{"formula": "In-Ga-Zn oxide (amorphous, 1:1:2 metal atomic ratio)", "case": "O atom (neighbours Zn at 1.98 Å (which has 3 O), In at 2.08 Å (6 O), In at 2.16 Å (6 O); 3.37 Å from the defect) at an O vacancy (charge 0; the missing O was bonded to 1 In and 2 Zn; nearest metals In at 1.8 Å, Zn at 1.8 Å, Zn at 2.2 Å, Zn at 2.8 Å and In at 3.4 Å), 1 eV broadening, energy scale calibrated to ZnO's measured peak", "xc": "LAK with a full core hole on r2SCAN geometries", "remark": "such values missed their lab check; a learned potential made the glass", "O K-edge XANES onset energy at σ = 0.25 Mb [eV]": 530.74, "centre of gravity of the oxygen K-edge X-ray absorption spectrum over 528–548 eV [eV]": 538.16, "O K-edge XAS peak position (1st of 3 peaks) [eV]": 532.9, "O K-edge XAS peak position (peak 2 of 3) [eV]": 537.0, "position of the 3rd of 3 oxygen K-edge X-ray absorption peaks [eV]": 539.8}
{"formula": "InGaZnO₄ (amorphous, low density, 5.24 g/cm³)", "case": "O atom (neighbours Zn at 2.01 Å (which has 4 O), Zn at 2.01 Å (4 O), In at 2.15 Å (6 O), In at 2.24 Å (6 O); 2.38 Å from the defect) at an O vacancy (charge +2; the missing O was bonded to 2 In and 1 Zn; nearest metals In at 2.0 Å, In at 2.1 Å, Zn at 2.3 Å, Ga at 3.1 Å and Zn at 3.2 Å), 1 eV broadening, energy scale calibrated to ZnO's measured peak", "xc": "r2SCAN with a full core hole", "remark": "such values missed their lab check; a learned potential made the glass; includes a lasting rearrangement of the glass", "O K-edge XANES onset energy at σ = 0.25 Mb [eV]": 531.84, "centre of gravity of the oxygen K-edge X-ray absorption spectrum over 528–548 eV [eV]": 538.23, "O K-edge XAS peak position (1st of 3 peaks) [eV]": 533.7, "O K-edge XAS peak position (peak 2 of 3) [eV]": 537.5, "position of the 3rd of 3 oxygen K-edge X-ray absorption peaks [eV]": 540.6}
{"formula": "In-Ga-Zn oxide (amorphous, 4:1:1 metal atomic ratio)", "case": "O atom (neighbours Ga at 1.94 Å (which has 4 O), Ga at 1.98 Å (3 O), In at 2.23 Å (6 O), In at 2.41 Å (5 O); 1.71 Å from the defect) at an O vacancy (charge 0; the missing O was bonded to 1 In and 2 Ga; nearest metals Ga at 1.4 Å, In at 1.9 Å, Ga at 2.0 Å, In at 3.5 Å and In at 3.6 Å), 1 eV broadening, energy scale calibrated to ZnO's measured peak", "xc": "LAK with a full core hole on r2SCAN geometries", "remark": "such values missed their lab check; a learned potential made the glass", "O K-edge XANES onset energy at σ = 0.25 Mb [eV]": 531.91, "centre of gravity of the oxygen K-edge X-ray absorption spectrum over 528–548 eV [eV]": 538.07, "O K-edge XAS peak position (1st of 2 peaks) [eV]": 533.6, "O K-edge XAS peak position (peak 2 of 2) [eV]": 536.9}
{"formula": "amorphous indium-zinc oxide (1:1 In:Zn)", "case": "O atom (neighbours Zn at 2.16 Å (which has 4 O), Zn at 2.27 Å (4 O), In at 2.30 Å (5 O), In at 2.35 Å (6 O), In at 2.40 Å (6 O)), defect-free, quenched sample 4, 1 eV broadening, energy scale calibrated to ZnO's measured peak", "xc": "r2SCAN with half a core hole", "remark": "such values missed their lab check; a learned potential made the glass", "O K-edge XANES onset energy at σ = 0.25 Mb [eV]": 530.87, "centre of gravity of the oxygen K-edge X-ray absorption spectrum over 528–548 eV [eV]": 537.60, "O K-edge XAS peak position (1st of 2 peaks) [eV]": 532.6, "O K-edge XAS peak position (peak 2 of 2) [eV]": 537.0}
{"formula": "In-Ga-Zn oxide (amorphous, 1:2:1 metal atomic ratio)", "case": "O atom (neighbours Ga at 1.87 Å (which has 5 O), Ga at 1.88 Å (5 O), Zn at 2.01 Å (5 O)), defect-free, quenched sample 1, 1 eV broadening, energy scale calibrated to ZnO's measured peak", "xc": "LAK with a full core hole on r2SCAN geometries", "remark": "such values missed their lab check; a learned potential made the glass", "O K-edge XANES onset energy at σ = 0.25 Mb [eV]": 531.74, "centre of gravity of the oxygen K-edge X-ray absorption spectrum over 528–548 eV [eV]": 539.12, "O K-edge XAS peak position (1st of 5 peaks) [eV]": 533.7, "O K-edge XAS peak position (peak 2 of 5) [eV]": 536.5, "position of the 3rd of 5 oxygen K-edge X-ray absorption peaks [eV]": 539.3, "energy position of peak 4 of 5 in the O K-edge X-ray absorption near-edge structure [eV]": 543.2}
{"formula": "amorphous In-Ga-Zn oxide (In:Ga:Zn = 3:1:2)", "case": "O atom (neighbours Ga at 2.02 Å (which has 6 O), In at 2.17 Å (6 O), In at 2.19 Å (6 O), In at 2.22 Å (6 O)), defect-free, quenched sample 3, 1 eV broadening, energy scale calibrated to ZnO's measured peak", "xc": "r2SCAN with half a core hole", "remark": "such values missed their lab check; a learned potential made the glass", "O K-edge XANES onset energy at σ = 0.25 Mb [eV]": 531.75, "centre of gravity of the oxygen K-edge X-ray absorption spectrum over 528–548 eV [eV]": 538.50, "O K-edge XAS peak position (1st of 2 peaks) [eV]": 533.5, "O K-edge XAS peak position (peak 2 of 2) [eV]": 538.4}
{"formula": "amorphous In-Ga-Zn oxide (In:Ga:Zn = 4:2:3)", "case": "O atom (neighbours In at 2.07 Å (which has 5 O), In at 2.12 Å (6 O), In at 2.14 Å (6 O)), defect-free, quenched sample 3, 1 eV broadening, energy scale calibrated to ZnO's measured peak", "xc": "r2SCAN with half a core hole", "remark": "such values missed their lab check; a learned potential made the glass", "O K-edge XANES onset energy at σ = 0.25 Mb [eV]": 531.05, "centre of gravity of the oxygen K-edge X-ray absorption spectrum over 528–548 eV [eV]": 538.33, "O K-edge XAS peak position (1st of 3 peaks) [eV]": 532.9, "O K-edge XAS peak position (peak 2 of 3) [eV]": 538.4, "position of the 3rd of 3 oxygen K-edge X-ray absorption peaks [eV]": 540.8}
{"formula": "In-Ga-Zn oxide (amorphous, 2:1:2 metal atomic ratio)", "case": "O atom (neighbours Ga at 1.88 Å (which has 4 O), Zn at 2.07 Å (4 O), In at 2.25 Å (6 O), In at 2.37 Å (5 O); 2.31 Å from the defect) at an O vacancy (charge +2; the missing O was bonded to 2 In and 1 Zn; nearest metals In at 2.1 Å, In at 2.4 Å, Zn at 2.7 Å, Ga at 3.1 Å and Zn at 3.4 Å), 1 eV broadening, energy scale calibrated to ZnO's measured peak", "xc": "LAK with a full core hole on r2SCAN geometries", "remark": "such values missed their lab check; a learned potential made the glass", "O K-edge XANES onset energy at σ = 0.25 Mb [eV]": 531.41, "centre of gravity of the oxygen K-edge X-ray absorption spectrum over 528–548 eV [eV]": 538.09, "O K-edge XAS peak position (1st of 4 peaks) [eV]": 534.3, "O K-edge XAS peak position (peak 2 of 4) [eV]": 537.5, "position of the 3rd of 4 oxygen K-edge X-ray absorption peaks [eV]": 542.6, "energy position of peak 4 of 4 in the O K-edge X-ray absorption near-edge structure [eV]": 546.0}
{"formula": "glassy Ga₂O₃", "case": "O atom (of a hydroxyl; neighbours Ga at 1.90 Å (which has 5 O), Ga at 2.01 Å (6 O); H at 0.969 Å; 0.97 Å from the defect) at interstitial H (charge +1; as a hydroxyl; nearest metals Ga at 2.3 Å, Ga at 2.6 Å, Ga at 2.7 Å, Ga at 2.8 Å and Ga at 2.9 Å), 1 eV broadening, energy scale calibrated to ZnO's measured peak", "xc": "r2SCAN with a full core hole", "remark": "such values missed their lab check; a learned potential made the glass; includes a lasting rearrangement of the glass", "O K-edge XANES onset energy at σ = 0.25 Mb [eV]": 534.03, "centre of gravity of the oxygen K-edge X-ray absorption spectrum over 528–548 eV [eV]": 539.65, "O K-edge XAS peak position (1st of 2 peaks) [eV]": 536.2, "O K-edge XAS peak position (peak 2 of 2) [eV]": 541.5}
{"formula": "amorphous indium-gallium oxide (1:1 In:Ga)", "case": "O atom (neighbours In at 2.08 Å (which has 5 O), In at 2.14 Å (6 O), In at 2.18 Å (6 O)), defect-free, quenched sample 1, 1 eV broadening, energy scale calibrated to ZnO's measured peak", "xc": "r2SCAN with half a core hole", "remark": "such values missed their lab check; a learned potential made the glass", "O K-edge XANES onset energy at σ = 0.25 Mb [eV]": 530.78, "centre of gravity of the oxygen K-edge X-ray absorption spectrum over 528–548 eV [eV]": 538.39, "O K-edge XAS peak position (1st of 4 peaks) [eV]": 532.3, "O K-edge XAS peak position (peak 2 of 4) [eV]": 536.3, "position of the 3rd of 4 oxygen K-edge X-ray absorption peaks [eV]": 538.6, "energy position of peak 4 of 4 in the O K-edge X-ray absorption near-edge structure [eV]": 543.5}
{"formula": "amorphous In-Ga-Zn oxide (In:Ga:Zn = 1:3:2)", "case": "O atom (neighbours Ga at 1.84 Å (which has 4 O), Ga at 1.88 Å (5 O), In at 2.15 Å (6 O)), defect-free, quenched sample 3, 1 eV broadening, energy scale calibrated to ZnO's measured peak", "xc": "r2SCAN with a full core hole", "remark": "such values missed their lab check; a learned potential made the glass", "O K-edge XANES onset energy at σ = 0.25 Mb [eV]": 532.38, "centre of gravity of the oxygen K-edge X-ray absorption spectrum over 528–548 eV [eV]": 538.77, "O K-edge XAS peak position (1st of 2 peaks) [eV]": 533.8, "O K-edge XAS peak position (peak 2 of 2) [eV]": 538.0}
{"formula": "In-Ga-Zn oxide (amorphous, 2:2:1 metal atomic ratio)", "case": "hydroxyl's O at interstitial H (charge +1)", "xc": "r2SCAN with a full core hole", "remark": "such values missed their lab check; a learned potential made the glass; some sites include a lasting rearrangement of the glass", "16-site average of the O K-shell photoabsorption threshold E_th (0.25 Mb crossing, 1 eV smearing, calibrated to the experimental ZnO peak position) [eV]": 533.56, "oxygen K-edge X-ray absorption threshold, lowest of 16 sites, taken where the cross section reaches 0.25 Mb with 1 eV broadening and calibration against the measured peak of ZnO [eV]": 532.72, "O K-edge XANES onset energy (maximum across 16 sites, 0.25 Mb cross-section criterion, 1 eV broadening, energy scale aligned with the measured ZnO peak) [eV]": 534.24, "standard deviation (1σ) of the O K-edge absorption onset over 16 sites [eV]": 0.40, "mean O K-edge onset energy of the 3 sites coordinated by 1 Ga and 1 Zn (at a cross section of 0.25 Mb, 1 eV broadening, aligned to the experimental ZnO peak) [eV]": 533.76, "mean O K-edge onset energy of the 3 sites coordinated by 1 In and 1 Ga (at a cross section of 0.25 Mb, 1 eV broadening, aligned to the experimental ZnO peak) [eV]": 533.53}
{"formula": "In-Ga-Zn oxide (amorphous, 5:1:3 metal atomic ratio)", "case": "O atom (neighbours In at 2.07 Å (which has 5 O), In at 2.09 Å (6 O), In at 2.20 Å (6 O); 3.6 Å from the defect) at an O vacancy (charge 0; the missing O was bonded to 2 In, 1 Ga and 1 Zn; nearest metals In at 1.6 Å, In at 2.0 Å, Zn at 2.5 Å, Ga at 2.8 Å and Zn at 3.6 Å), 1 eV broadening, energy scale calibrated to ZnO's measured peak", "xc": "LAK with a full core hole on r2SCAN geometries", "remark": "such values missed their lab check; a learned potential made the glass", "O K-edge XANES onset energy at σ = 0.25 Mb [eV]": 531.28, "centre of gravity of the oxygen K-edge X-ray absorption spectrum over 528–548 eV [eV]": 537.96, "O K-edge XAS peak position (1st of 3 peaks) [eV]": 533.5, "O K-edge XAS peak position (peak 2 of 3) [eV]": 537.5, "position of the 3rd of 3 oxygen K-edge X-ray absorption peaks [eV]": 545.5}
{"formula": "In-Ga-Zn oxide (amorphous, 2:1:1 metal atomic ratio)", "case": "O atom (neighbours In at 2.05 Å (which has 4 O), Zn at 2.10 Å (5 O), In at 2.24 Å (6 O), In at 2.29 Å (6 O)), defect-free, quenched sample 3, 1 eV broadening, energy scale calibrated to ZnO's measured peak", "xc": "r2SCAN with half a core hole", "remark": "such values missed their lab check; a learned potential made the glass", "O K-edge XANES onset energy at σ = 0.25 Mb [eV]": 531.26, "centre of gravity of the oxygen K-edge X-ray absorption spectrum over 528–548 eV [eV]": 538.28, "O K-edge XAS peak position (1st of 3 peaks) [eV]": 533.0, "O K-edge XAS peak position (peak 2 of 3) [eV]": 537.7, "position of the 3rd of 3 oxygen K-edge X-ray absorption peaks [eV]": 539.3}
{"formula": "amorphous In-Ga-Zn oxide (In:Ga:Zn = 10:1:1)", "case": "O atom (of those within 4 Å) whose 1s level changes most at an O vacancy (charge +2)", "xc": "r2SCAN with half a core hole", "remark": "such values missed their lab check; a learned potential made the glass; some sites aren't minima in HSE06; some sites include a lasting rearrangement of the glass", "16-site average of the O K-shell photoabsorption threshold E_th (0.25 Mb crossing, 1 eV smearing, calibrated to the experimental ZnO peak position) [eV]": 531.13, "oxygen K-edge X-ray absorption threshold, lowest of 16 sites, taken where the cross section reaches 0.25 Mb with 1 eV broadening and calibration against the measured peak of ZnO [eV]": 530.19, "O K-edge XANES onset energy (maximum across 16 sites, 0.25 Mb cross-section criterion, 1 eV broadening, energy scale aligned with the measured ZnO peak) [eV]": 532.00, "standard deviation (1σ) of the O K-edge absorption onset over 16 sites [eV]": 0.47, "mean O K-edge onset energy of the 3 sites coordinated by 3 In and 1 Zn (at a cross section of 0.25 Mb, 1 eV broadening, aligned to the experimental ZnO peak) [eV]": 531.08, "O K-edge XAS onset energy averaged over the 6 sites coordinated by 4 In (at a cross section of 0.25 Mb, broadened by 1 eV, aligned to the experimental ZnO peak) [eV]": 531.09}
{"formula": "amorphous In-Ga-Zn oxide (In:Ga:Zn = 5:1:6)", "case": "O atom (of a hydroxyl; neighbours Zn at 2.10 Å (which has 4 O), In at 2.28 Å (5 O), In at 2.36 Å (6 O); H at 0.998 Å; 1.0 Å from the defect) at interstitial H (charge +1; as a hydroxyl; nearest metals Zn at 2.5 Å, In at 2.6 Å, In at 2.7 Å, In at 3.1 Å and Ga at 3.2 Å), 1 eV broadening, energy scale calibrated to ZnO's measured peak", "xc": "r2SCAN with a full core hole", "remark": "such values missed their lab check; a learned potential made the glass", "O K-edge XANES onset energy at σ = 0.25 Mb [eV]": 532.78, "centre of gravity of the oxygen K-edge X-ray absorption spectrum over 528–548 eV [eV]": 539.36, "O K-edge XAS peak position (1st of 2 peaks) [eV]": 534.4, "O K-edge XAS peak position (peak 2 of 2) [eV]": 538.5}
{"formula": "amorphous indium-zinc oxide (1:3 In:Zn)", "case": "O atom (neighbours Zn at 1.98 Å (which has 4 O), In at 2.06 Å (5 O), Zn at 2.07 Å (4 O), In at 2.17 Å (5 O); 3.47 Å from the defect) at an O vacancy (charge +2; the missing O was bonded to 1 In and 3 Zn; nearest metals Zn at 1.7 Å, In at 2.0 Å, Zn at 2.6 Å, Zn at 3.1 Å and Zn at 3.2 Å), 1 eV broadening, energy scale calibrated to ZnO's measured peak", "xc": "r2SCAN with half a core hole", "remark": "such values missed their lab check; a learned potential made the glass", "O K-edge XANES onset energy at σ = 0.25 Mb [eV]": 531.17, "centre of gravity of the oxygen K-edge X-ray absorption spectrum over 528–548 eV [eV]": 538.97, "O K-edge XAS peak position (1st of 4 peaks) [eV]": 534.4, "O K-edge XAS peak position (peak 2 of 4) [eV]": 537.1, "position of the 3rd of 4 oxygen K-edge X-ray absorption peaks [eV]": 542.5, "energy position of peak 4 of 4 in the O K-edge X-ray absorption near-edge structure [eV]": 545.2}